Simulation summary

SrAt2 (P-3m1) was studied in r2SCAN+rVV10, where its effective mass of conduction electrons within the a–b plane equals 0.22 m0 and its c-axis electron effective mass equals 0.24 m0.
Sc8Te (P-62m) was studied in r2SCAN meta-GGA, where its magnetization M equals 0.00 μB/atom.
Y3N2S (P-3m1) was studied in r2SCAN meta-GGA, where its absorptive part of the interband relative permittivity at 0.5 eV equals 0.01, its absorptive part of the interband relative permittivity at 0.75 eV equals 5.8, its absorptive part of the interband relative permittivity at 1 eV equals 24, its absorptive part of the interband relative permittivity at 1.25 eV equals 9.2, its absorptive part of the interband relative permittivity at 1.5 eV equals 3.9 and its absorptive part of the interband relative permittivity at 2 eV equals 1.8.
C28H22N8O6 (P-1) was studied in r2SCAN+rVV10 shifted to the HSE06 gap, where its long-wavelength refractive index equals 1.81, its electronic dielectric constant equals 3.29, its refractive index n (λ = 589 nm) equals 1.87, its zero-frequency electronic birefringence Δn(0) equals 0.515, its birefringence at 589 nm equals 0.602 and its Abbe number V_d equals 17.
Ba4PdIn3 (Pmm2) was studied in r2SCAN meta-GGA, where its Pd atomic magnetic moment μ(Pd) equals 0.05 μB.
intermetallic HfTcCoSn (F-43m) was studied in r2SCAN meta-GGA, where its per-atom electron population of the occupied Sn(5s) states equals 1.2, its tin 5s band centre (filled states only, Fermi level at zero) equals -8.99 eV, its per-atom electron population of the occupied Sn(5p) states equals 2.8 and its tin 5p band centre (filled states only, Fermi level at zero) equals -4.27 eV.
intermetallic Sc3Ga5 (Pnma) was studied in r2SCAN meta-GGA (remark: metallic, and in good metals electrons carry most of the heat), where its K/μ equals 2.31, its longitudinal sound velocity v_L equals 4.95 km s⁻¹, its shear-wave speed c_s equals 2.59 km s⁻¹, its average sound velocity equals 2.90 km s⁻¹, its θ_D equals 329 K and its theoretical minimum κ_L equals 0.82 W/mK.
intermetallic HfTaNb2 (P4/mmm) was studied in r2SCAN meta-GGA, where its absorptive part of the interband relative permittivity at 0.5 eV equals 65, its absorptive part of the interband relative permittivity at 0.75 eV equals 36, its absorptive part of the interband relative permittivity at 1 eV equals 37, its absorptive part of the interband relative permittivity at 1.25 eV equals 24, its absorptive part of the interband relative permittivity at 1.5 eV equals 20 and its absorptive part of the interband relative permittivity at 2 eV equals 10.
Within r2SCAN meta-GGA, BaTeO3 (P2_1/m) is found to have a shear modulus μ of 23.2 GPa, a Young's modulus of 60.0 GPa, a ν of 0.29, a calculated density of 5.54 g cm⁻³, an incompressibility K of 47.2 GPa and an elastic anisotropy (universal index) of 1.1.
Within r2SCAN meta-GGA, intermetallic Zr5NbRh4 (P4/mmm) is found to have an unscreened free-electron (Drude) plasma energy of 4.49 eV, a minimum Drude plasma frequency over polarization directions of 2.64 eV, a lowest plasmon frequency of 11.60 eV, a −ε_1/ε_2 at 633 nm of 0.38, a solar absorptivity of the opaque material of 37 % and a light transmittance τ_v of a 10 nm layer of 29 %.
Y4NiSe3 (yttrium nickel selenide) (Cmmm) was studied in r2SCAN meta-GGA, where its mean net atomic charge of Y from Bader analysis equals 1.70 e, its mean net atomic charge of Ni from Bader analysis equals -2.18 e and its mean net atomic charge of Se from Bader analysis equals -1.53 e.
KEuSe2O8 (P-1) was studied in r2SCAN meta-GGA, where its electron DOS mass m_de equals 9.5 m0, its effective conduction band density of states (300 K) equals 7.4e+20 cm^-3, its spacing of the two lowest conduction bands in the spin channel of the CBM equals 0.00 eV, its E_CBM(opposite spin) − E_CBM equals 3.90 eV, its valence-band hole effective mass equals 17 m0 and its hole DOS mass m_dh equals 11 m0.
intermetallic BaSr2Zn (P4mm) was studied in r2SCAN meta-GGA, where its shear modulus μ equals 10.4 GPa, its Young's modulus equals 25.5 GPa, its ν equals 0.23, its calculated density equals 3.54 g cm⁻³, its incompressibility K equals 15.8 GPa and its elastic anisotropy (universal index) equals 0.20.
Cu4Au5 (I4/mmm) was studied in r2SCAN meta-GGA, where its shear modulus μ equals 28.6 GPa, its Young's modulus equals 80.8 GPa, its ν equals 0.41, its calculated density equals 15.3 g cm⁻³, its incompressibility K equals 156 GPa and its elastic anisotropy (universal index) equals 2.1.
intermetallic Au3In2Ga (Cmcm) was studied in r2SCAN meta-GGA, where its nearest-neighbour Au–Ga distance equals 2.64 angstrom and its nearest-neighbour Au–In distance equals 2.84 angstrom.
Within r2SCAN meta-GGA, rhombohedral Nb2PbO6 (R3m) is found to have an effective mass of conduction electrons within the a–b plane of 5.6 m0.